formula & symmetry & case & method & remark & result \\
\hline
scandium indium gallium nitride ScInGaN$_{3}$ & C2/m & V$_{\mathrm{N}}$ (q = 0) center (next to 3 Ga, 1 In and 2 Sc), 24-atom cell & HSE06 & - & computed widest gap near the Fermi level 0.566 eV; computed gap between filled and empty levels 0.000 eV \\
intermetallic BaTiPt & P4/nmm & Au$_{\mathrm{Pt}}$ center, 1 in 8 & MS0 & doubtful: it includes the strain energy of another functional's geometry & substitution energy 0.84 eV \\
sodium strontium lanthanum sulfide NaSr$_{2}$LaS$_{4}$ & P2/m & V$_{\mathrm{Sr}}$ (q = 0) center (site 2 of 2), 32-atom cell & r2SCAN+D4 & - & net spin moment of the cell 2 μB; largest spin moment on one atom 0.386 μB \\
Ag1 S2 Sb1 & P4mm & (100)-oriented surface, 8.2 Å film & MACE-MPA-0 (machine-learned potential) & - & surface energy 0.16 J/m2 \\
CsRb4Br5 & I4/mmm & - & HSE06 & - & computed smallest direct gap 5.352 eV \\
In7 P6 Sb1 & R3m & V$_{\mathrm{P}}$ (q = 0) center (site 2 of 6), 42-atom cell & HSE06 & doubtful: the moment doesn't fit the electron count, so bands are partly filled on this k-mesh & computed gap between filled and empty levels 0.000 eV; net spin moment of the cell 1.5 μB; largest spin moment on one atom 0.122 μB \\
Ir4Pt5 & I4/mmm & neutral Pt vacancy (next to 6 Ir and 6 Pt), 27-atom cell & PBEsol & - & density of states within about 0.4 eV of the Fermi level 1.299 states/eV per atom \\
trigonal BaSi2 & P-3m1 & W substituting for Ba, 1 in 9 & PBEsol & - & substitution energy 3.97 eV \\
intermetallic LiScPdSn & F$\bar{4}$3m & - & r2SCAN & - & computed smallest direct gap 1.019 eV \\
La2 Pd2 Rh1 Sn3 Y1 & Amm2 & (010)-oriented surface, 19.6 Å film & r2SCAN & - & density of states within about 0.2 eV of the Fermi level 0.452 states/eV per atom \\
cesium rhodium oxide Cs$_{4}$RhO$_{4}$ & I4/m & N$_{\mathrm{O}}$ center, 1 in 16 & LDA & not the ground state & net spin moment of the cell 9 μB; largest spin moment on one atom 1.505 μB \\
Mo2C & P-31m & Cu substituting for Mo, 1 in 18 & r2SCAN & - & density of states within about 0.4 eV of the Fermi level 0.549 states/eV per atom \\
Sc4Ti4Si3Ge & I4mm & - & r2SCAN & - & formation energy -0.76 eV/atom \\
barium gadolinium oxide BaGdO$_{2}$ & R$\bar{3}$m & - & SevenNet-l3i5 (machine-learned potential) & without LO-TO splitting & highest zone-center phonon 373 cm-1 \\
Cs2SnBrI3 & Immm & - & PET-OMat-S (machine-learned potential) & without LO-TO splitting & highest zone-center phonon 84 cm-1 \\
intermetallic ZrCuGa & Pnma & (100)-oriented surface, 12.9 Å film & HISS & - & density of states within about 0.2 eV of the Fermi level 0.501 states/eV per atom \\